Calculated properties

Within r2SCAN+rVV10, chalcopyrite AgInSe2 in I-42d is found to have a relative energy of the α-NaFeO2-type form of 23 meV per atom.

Within r2SCAN+rVV10, CuZnTe2 in I-42d is found to have a relative energy of the α-NaFeO2-type form of 162 meV per atom.

Within r2SCAN+rVV10, chalcopyrite ZnSnP2 in I-42d is found to have a relative energy of the α-NaFeO2-type form of 294 meV per atom.

tetragonal InSn<sub>2</sub>Sb in I-42d was studied in r2SCAN+rVV10, where its relative energy of the α-NaFeO2-type form equals 32 meV per atom.

CaGeN2 in I-42d was studied in r2SCAN meta-GGA, where its relative energy of the α-NaFeO2-type form equals 309 meV per atom.